crystal, space group, theory, result
Tl2MgNpSe4, P2/m, r2SCAN+rVV10 shifted to the HSE06 gap, "n (E ∥ b, λ = 589 nm) 3.21; n(589 nm) at 47° from the a axis 3.24; refractive index n for 589 nm light polarised at 30° to the c axis 3.56"
FeBrO2, P2/c, r2SCAN+U shifted to the HSE06 gap, "refractive index n for 589 nm light polarised at 22° to the c axis 2.71; n (E ∥ b, λ = 589 nm) 2.77; n(589 nm) at 47° from the a axis 3.90"
Cu3VTeS3, R3m, r2SCAN shifted to the HSE06 gap, ordinary refractive index at 589 nm 3.50; refractive index along the c axis at 589 nm 3.76
In2Se3, Imm2, r2SCAN+rVV10 shifted to the HSE06 gap, "refractive index along the a axis at 589 nm 2.71; n (E ∥ b, λ = 589 nm) 3.00; refractive index along the c axis at 589 nm 3.07"
NaTlPb2Br6, R3, r2SCAN+rVV10 shifted to the HSE06 gap, ordinary refractive index at 589 nm 2.21; refractive index along the c axis at 589 nm 2.19
C13H17ClN2O3S, P-1, r2SCAN+rVV10 shifted to the HSE06 gap, n(589 nm) at 29° from the a axis 1.60; refractive index n for 589 nm light polarised at 23° to the c axis 1.95; refractive index at 589 nm for light polarized at 19° to b 2.05
C2H6CdO6, P2_1/c, r2SCAN+rVV10 shifted to the HSE06 gap, "refractive index n for 589 nm light polarised at 42° to the c axis 1.53; n (E ∥ b, λ = 589 nm) 1.53; n(589 nm) at 35° from the a axis 1.61"
NaYIn4S8, R3m, r2SCAN shifted to the HSE06 gap, ordinary refractive index at 589 nm 2.67; refractive index along the c axis at 589 nm 2.70
Tl2ZrF6, P4_2/mnm, r2SCAN shifted to the HSE06 gap, ordinary refractive index at 589 nm 1.64; refractive index along the c axis at 589 nm 1.67
Ba2IClF2, P4mm, r2SCAN shifted to the HSE06 gap + SOC, ordinary refractive index at 589 nm 1.82; refractive index along the c axis at 589 nm 1.80
Sc3SeBr7, P3m1, r2SCAN+rVV10 shifted to the HSE06 gap, ordinary refractive index at 589 nm 2.24; refractive index along the c axis at 589 nm 2.13
GaP3O9, Cc, r2SCAN shifted to the HSE06 gap, "n (E ∥ b, λ = 589 nm) 1.60; n(589 nm) at 58° from the a axis 1.61; refractive index n for 589 nm light polarised at 22° to the c axis 1.62"
C2H8N10, P2_1/c, r2SCAN+rVV10 shifted to the HSE06 gap, "n(589 nm) at 12° from the a axis 1.51; refractive index n for 589 nm light polarised at 18° to the c axis 1.79; n (E ∥ b, λ = 589 nm) 1.83"
CaPbBr4, P2/m, r2SCAN+rVV10 shifted to the HSE06 gap, "refractive index at 589 nm nearly parallel to a* 2.01; n (E ∥ b, λ = 589 nm) 2.09; refractive index n for 589 nm light polarised at 6° to the c axis 2.11"
Li5CrBr4Cl4, Cmmm, r2SCAN+U shifted to the HSE06 gap, "refractive index along the a axis at 589 nm 1.94; n (E ∥ b, λ = 589 nm) 1.86; refractive index along the c axis at 589 nm 1.93"
LiAgHg2Br6, R-3, r2SCAN+rVV10 shifted to the HSE06 gap, ordinary refractive index at 589 nm 2.35; refractive index along the c axis at 589 nm 1.96
Tl2AcPuS4, P2/m, r2SCAN+rVV10 shifted to the HSE06 gap, "refractive index along c* at a wavelength of 589 nm 2.46; refractive index along the a axis at 589 nm 2.53; n (E ∥ b, λ = 589 nm) 2.56"
ZnMoO4, C2/c, r2SCAN+rVV10 shifted to the HSE06 gap, "n (E ∥ b, λ = 589 nm) 2.14; refractive index n for 589 nm light polarised at 52° to the c axis 2.35; n(589 nm) at 11° from the a axis 2.48"
MgAu2(SO4)4, Fdd2, r2SCAN shifted to the HSE06 gap, "refractive index along the a axis at 589 nm 2.01; n (E ∥ b, λ = 589 nm) 1.69; refractive index along the c axis at 589 nm 2.04"
U2NpO6, P-3m1, r2SCAN+U shifted to the HSE06 gap, ordinary refractive index at 589 nm 2.75; refractive index along the c axis at 589 nm 2.98
BiAsSe3, R3m, r2SCAN+rVV10 shifted to the HSE06 gap, ordinary refractive index at 589 nm 6.64; refractive index along the c axis at 589 nm 5.65
Lu4N2S3, C2/m, r2SCAN shifted to the HSE06 gap, "refractive index n for 589 nm light polarised at 53° to the c axis 2.51; n(589 nm) at 15° from the a axis 2.59; n (E ∥ b, λ = 589 nm) 2.59"
SnSeS, Pmn2_1, r2SCAN+rVV10 shifted to the HSE06 gap, "refractive index along the a axis at 589 nm 3.20; n (E ∥ b, λ = 589 nm) 3.21; refractive index along the c axis at 589 nm 3.24"
K2HgO2, I4/mmm, r2SCAN shifted to the HSE06 gap, ordinary refractive index at 589 nm 1.71; refractive index along the c axis at 589 nm 2.12